Calculated properties

According to HSE06 hybrid DFT, CuNb2S5O (space group P1) (+1.5% uniaxial strain along [010]) has a calculated band gap of 0.00 eV.
At the SCAN+rVV10 level, Al<sub>3</sub>C<sub>2</sub>GaO<sub>2</sub> (space group Fmm2) shows a calculated band gap of 1.36 eV.